Mn4CoSb2 (I4/mcm) was studied in r2SCAN, where its formation energy equals -0.13 eV atom⁻¹.
LaCo2P4 (I4/mmm) was studied in PBEsol, where its formation energy equals -0.85 eV atom⁻¹.
Ba4N2I (R-3m) was studied in r2SCAN+rVV10, where its formation energy equals -1.01 eV atom⁻¹.
CuTcO4 (Fd-3m) was studied in r2SCAN+U+rVV10, where its formation energy equals -1.28 eV atom⁻¹.
VO2(IO3) (Pc) was studied in r2SCAN+D4, where its formation energy equals -1.35 eV atom⁻¹.
CdCrO4 (Pmn2_1) was studied in r2SCAN+U, where its formation energy equals -1.60 eV atom⁻¹.
Ni23Ge6Se4 (Cm) was studied in r2SCAN+rVV10, where its formation energy equals -0.29 eV atom⁻¹.
Ga8SbAs7 (F-43m) was studied in r2SCAN, where its formation energy equals -0.41 eV atom⁻¹.
Within r2SCAN, Hf3WC4 (Pm-3m) is found to have a formation energy of -0.75 eV atom⁻¹.
Ni3SiBi2 (P6_3/mmc) was studied in r2SCAN, where its formation energy equals -0.21 eV atom⁻¹.
Within r2SCAN, CdGaON (P-3m1) is found to have a formation energy of -0.78 eV atom⁻¹.
AcInN2 (Pnma) was studied in HSE06, where its formation energy equals -0.54 eV atom⁻¹.
Within r2SCAN+rVV10, CsPa3O2N4 (C2/m) is found to have a formation energy of -2.35 eV atom⁻¹.
Within r2SCAN, GaBAs2 (I-42d) is found to have a formation energy of -0.17 eV atom⁻¹.
Within r2SCAN, Mo8AlSi15 (P4mm) is found to have a formation energy of -0.46 eV atom⁻¹.
CsZr12Ge12Sb8Te4 (Cmmm) was studied in r2SCAN+rVV10, where its formation energy equals -0.79 eV atom⁻¹.
Ca5P3 (P6_3/mcm) was studied in r2SCAN+rVV10, where its formation energy equals -1.28 eV atom⁻¹.
Within r2SCAN, TiSi2AsPS2 (Pnma) is found to have a formation energy of -0.71 eV atom⁻¹.
Within HSE06, ZnIn2SnAs4 (I-42m) is found to have a formation energy of -0.29 eV atom⁻¹.
Nb2SiP2 (Pmmn) was studied in r2SCAN, where its formation energy equals -0.86 eV atom⁻¹.
Within r2SCAN+U, Li3Ni2Al3O8 (C2/m) is found to have a formation energy of -2.54 eV atom⁻¹.
Lu2SnS4 (Fd-3m) was studied in r2SCAN+rVV10, where its formation energy equals -1.73 eV atom⁻¹.
Hf3MnBe5 (P-62m) was studied in r2SCAN, where its formation energy equals -0.10 eV atom⁻¹.
Within r2SCAN+rVV10, tetragonal BaWO4 is found to have a formation energy of -2.90 eV atom⁻¹. When it is measured, the formation enthalpy is -402 kcal/mol (298 K).